{"compound": "As2Se3", "space_group": "P-3m1", "method": "r2SCAN+rVV10", "me* [mₑ]": 0.16, "observed": "As2Se3 (phase not stated): electron mass = 0.36 m_e"}
{"compound": "AgBrF5", "space_group": "P-1, triclinic", "method": "r2SCAN+rVV10", "me* [mₑ]": 1.50}
{"compound": "Cr2O8PaZn", "space_group": "F222, orthorhombic", "method": "r2SCAN+U", "me* [mₑ]": 14.00}
{"compound": "Ba2Pb3O8", "space_group": "C2/m", "method": "DFT (r2SCAN)", "me* [mₑ]": 0.43}
{"compound": "Fr2H4Mg", "space_group": "I4/mmm, tetragonal", "method": "DFT (r2SCAN)", "me* [mₑ]": 0.42}
{"compound": "Cl7Na2Sn2Tl", "space_group": "Imm2, orthorhombic", "method": "r2SCAN+rVV10", "me* [mₑ]": 0.47}
{"compound": "RaSi6N8", "space_group": "Imm2", "method": "DFT (r2SCAN)", "me* [mₑ]": 1.20}
{"compound": "As2InLi3O8", "space_group": "C2/m, monoclinic", "method": "DFT (r2SCAN)", "me* [mₑ]": 0.46}